Ca4 Mg1 O5 (I4, tetragonal); r2SCAN+rVV10; modulus of elasticity in shear: 84 GPa; Young modulus: 205 GPa
Al3 Ca2 Pt4 (Cmce, orthorhombic), neutral Ca monovacancy, Ca-rich; DFT (r2SCAN); formation energy: 3.17 eV
Na2 Sb4 Tl1 (Pbam, orthorhombic); r2SCAN+rVV10; bulk modulus K: 25 GPa
Ni1 Pt3 Si4 (P21/m, monoclinic), interstitial P; DFT (r2SCAN) (remark: with the framework broken); P–host binding energy for a single guest atom: -2.67 eV
Cu2 Mg1 Se3 Si1 Te1 (Pmn21, orthorhombic); the study of doping limits (r2SCAN+rVV10, against HSE06's band edges); E_pin(p-type) − E_VBM: -0.26 eV; n-type pinning energy below the CBM: 1.32 eV
Tl2SbSe (P4/mmm); r2SCAN+rVV10; formation energy: -0.12 eV/atom
Pr2Pd21P6 (Fm-3m); DFT (r2SCAN); volumetric mass density: 9.94 g cm⁻³; energy relative to competing phases: -32 meV per atom; D(EF): 0.28 per eV per atom
Cu1 Gd1 Pb1 (P63/mmc, hexagonal); DFT (r2SCAN); maximum atomic magnetic moment μ_max: 7.16 Bohr magnetons; saturation magnetization: 0.00 T; absolute spin polarisation at the Fermi level: 0.00 %; energy by which FM order is favored over the best competing order: -6 meV per magnetic atom
Mo6 Na9 O24 Sc1 (R-3, rhombohedral); hybrid DFT (HSE06); calculated energy gap: 5.72 eV
As1 Co1 Rh1 (Pnma, orthorhombic); DFT (r2SCAN); total magnetic moment per atom: 0.28 Bohr magnetons per atom
B1 N26 Y27 (Fm-3m, cubic), no spin; r2SCANh; volumetric mass density: 5.78 g cm⁻³
(001)-oriented As2 Cs2 Si1 surface (Ibam, orthorhombic), atoms: as cut; r2SCAN+rVV10; semilocal IP: 3.80 eV; electron affinity (semilocal DFT): 2.43 eV
Ge1 Ni2 O4 (Fd-3m, cubic), gap: HSE06, wavelength: 589, thickness: 500; DFT (r2SCAN); calculated EP at the smallest direct gap: 0.00 eV
In1 S2 Sc1 (P63/mmc, hexagonal); DFT (r2SCAN); bulk modulus K: 52 GPa
Cd8Si8Sb15P (C2); HSEsol; cell volume per atom: 28.7 A^3/atom
(103)-oriented B2 C2 Ca1 surface (I4/mcm, tetragonal); DFT (r2SCAN); surface formation energy: 1.50 J m⁻²